DFT results

[PBEsol] nickel monosilicide (NiSi) in Pnma, random substitution of silicon by fluorine, defect-to-lattice-site ratio 6.2:100, corresponding to 12% of the silicon positions (remark: many defects may have changed form on relaxing; a cell changed shape, which a film might not allow): d_min(F–F) = 2.50 angstrom, shortest F–Si distance = 2.43 angstrom, shortest F–Ni distance = 1.91 angstrom, d_min(Si–Si) = 2.48 angstrom, shortest Si–Ni distance = 2.15 angstrom, d_min(Ni–Ni) = 2.46 angstrom